Calculated properties

vdW-DF2 run on monoclinic MoSe6VW [Cm] (remark: doubtful: it includes the strain energy of another functional's geometry) finished: ΔH_mix relative to Mo2VSe6 (Cm) and W2VSe6 (Cm) = -11.70 meV/atom